At the SevenNet-0 (machine-learned potential) level, Sr2SnTiO6 (I4/m) shows a total energy with respect to the P4/mmm structure of -17.98 meV/atom.

According to RPBE, cubic ordered Ca0.5Sr0.5SnO3 (Fm-3m) (remark: doubtful: it includes the strain energy of another functional's geometry) has a total energy with respect to the P4/mmm structure of 1.23 meV/atom.

According to PBE, NaBiTe2 (I41/amd) (remark: doubtful: it includes the strain energy of another functional's geometry) has a total energy with respect to the P4/mmm structure of -75.75 meV/atom.

According to TPSS, tetragonal ordered PbHf0.5Ti0.5O3 (P4/mmm) (Pmmm prior to relaxation) has a total energy with respect to the P4/mmm structure of 0.00 meV/atom.